DFT results

## Ir2Ge3 (R-3c)
r2SCAN meta-GGA results
calculated E_gap: 0.0 eV

## rock-salt sodium hydride
HSE06 hybrid DFT results
calculated E_gap: 4.8 eV

## half-Heusler TiPtGe (F-43m)
DD-r2SCANH with spin-orbit coupling results
calculated E_gap: 1.3 eV

## Ni2Ge3O8 (P21/c)
r2SCAN+U results
calculated E_gap: 3.0 eV

## Ca2PN3 (Cmce)
DD-RSH-CAM results
calculated E_gap: 4.7 eV

## RbCrF5 (Pmc21)
r2SCAN+U results
calculated E_gap: 1.3 eV

## YPaC2 (R-3m)
r2SCAN meta-GGA results
calculated E_gap: 0.0 eV

## MgCdSi2P4 (I-4)
HSE06 hybrid DFT results
calculated E_gap: 2.1 eV

## monoclinic Ga2S3 (Cc)
HSEsol results
calculated E_gap: 3.0 eV
lab value: band gap 3.2 eV

## TiSn9O20 (C2/m)
HSE06 hybrid DFT results
calculated E_gap: 3.3 eV

## α-silver gallium oxide
HSE06 hybrid DFT results
calculated E_gap: 2.0 eV
lab value: band gap 2.4 eV (α)

## MgIn2Cl4 (Pbam)
GW (G0W0 from r2SCAN) results
calculated E_gap: 3.4 eV